Simulation summary

We ran N12 on NiHfSi (space group P4/nmm) and found that its second-order elastic constant C33 is 329.9 GPa, its second-order elastic constant C44 is 106.8 GPa, its Poisson's ratio from the Hill-averaged bulk and shear moduli is 0.270, its polycrystalline longitudinal sound velocity is 5.653 km s⁻¹, its S-wave velocity of the polycrystalline material is 3.175 km s⁻¹ and its θD^el is 431.5 K. We ran PET-MAD-S 1.6 (machine-learned potential) on Zn3MgTeSe3 (space group Pm) and found that its bulk modulus K is 53 GPa. We ran r²SCAN on Ag2KCsTe2 (space group P-3m1) and found that its atomic volume is 34.7 Å3/atom. When Bi2CoO6 (space group P-31m) is calculated with DFT-LDA, the computed band gap Eg is 0.00 eV.